{"formula": "monoclinic Ga₂O₃", "case": "fluorine on the oxygen site complexed with sulfur on the oxygen site, charge state +1, at the O site coordinated by 3 Ga at 1.84–1.94 Å", "xc": "DFT (r2SCAN)", "Bader charge on a single Ga atom at 2.1 Å from the defect centre [e]": 1.93, "Bader charge on a single Ga atom at 2.5 Å from the defect centre [e]": 2.00, "Bader charge on a single Ga atom at 2.6 Å from the defect centre [e]": 1.77, "3-atom average of the O net atomic charge (Bader) at 2.7 Å from the defect center [e]": -1.30, "Bader charge on a single Ga atom at 2.8 Å from the defect centre [e]": 1.90, "Bader charge on a single O atom at 2.9 Å from the defect centre [e]": -1.29}
{"formula": "pristine GaN(101̄0)", "case": "surface Ga atom (bonded to 4 N, and to Hf of the adsorbate; 1.2 Å below the adsorbate-free surface's top heavy atom) beside the adsorbed product of the step HfCl4 → HfCl3* + Cl*, surface concentration Γ = 1.01 nm⁻²", "xc": "r2SCAN on r2SCAN+rVV10 geometries", "remark": "the product may have lower forms", "Bader charge on Ga in the ground state [e]": 1.54, "net Bader charge of the core-ionized gallium atom, core-hole charge included [e]": 1.84}